ZrCuNaS₃ in Cmcm, no. 63; r2SCAN meta-GGA; electrons per atom (filled shells, Cu 3d): 9.6; band centre from the valence band top (filled shells, Cu 3d): -2.54 eV; electrons per atom (filled shells, Zr 4d): 2.7; electrons per atom (filled shells, S 3p): 4.8; band centre from the valence band top (filled shells, S 3p): -3.35 eV
CeS2 in Pnma; r2SCAN meta-GGA; electrons per atom (filled shells, Ce 5d): 1.8; electrons per atom (filled shells, Ce 4f): 1.2; band centre from the Fermi level (filled shells, Ce 4f): -0.44 eV; electrons per atom (filled shells, S 3p): 4.5; band centre from the Fermi level (filled shells, S 3p): -3.52 eV
Mg₆LaGe₂ in P4/mmm, no. 123; r2SCAN meta-GGA; electrons per atom (filled shells, Ge 4p): 3.6; band centre from the Fermi level (filled shells, Ge 4p): -2.74 eV
Al₅Ru₆Mo in Cmmm, no. 65; r2SCAN meta-GGA; electrons per atom (filled shells, Mo 4d): 4.8; band centre from the Fermi level (filled shells, Mo 4d): -3.64 eV; electrons per atom (filled shells, Ru 4d): 7.5; band centre from the Fermi level (filled shells, Ru 4d): -2.33 eV; electrons per atom (filled shells, Al 3p): 2.0; band centre from the Fermi level (filled shells, Al 3p): -3.67 eV